Calculated properties

Within PBEsol + Landauer transport, Zn at the Σ9 (114)[1-10] symmetric tilt boundary in body-centred cubic Mo (replacing Mo, 2.37 solute atoms per nm²) (remark: the same calculation in r2SCAN missed its lab check on pure metals' clean boundaries; may not be converged) is found to have a specific resistance added to the clean boundary's of -0.034 fΩ m², a specific resistance of 0.805 fΩ m², a mean electron reflection probability of 50.5 % and a Landauer conductance per area of 0.6273 ×10¹⁵ S/m².